First-principles data

Within r²SCAN, interstitial H atom at the asymmetric Σ75 interface joining (3 -4 0) and (2 -11 10) faces of fcc Cu grains, 52.2° misorientation (site ranked 48 of 151 from the most stable by a learned potential, 1.04 solute atoms per nm²) (remark: not checked against measurements) is found to have an E_seg relative to the most stable site in bulk Cu (negative if bound) of -0.07 eV.